| crystal | symmetry | functional | result |
|---|---|---|---|
| Nb3AlB4 | Pmmm | r2SCAN | absorption of a small sphere in water (400 to 700 nm) 11 μm²/μm³; absorption of a small sphere in water (700 to 1350 nm) 5.1 μm²/μm³ |
| CsRbHfCl6 | P-31c | r2SCAN+rVV10 | field gradient Vzz (Cl) 6.53 ×10²¹ V/m²; field gradient's asymmetry (Cl) 0.11; quadrupole coupling size (Cl) 12.9 MHz; highest NQR line (Cl) 6.46 MHz |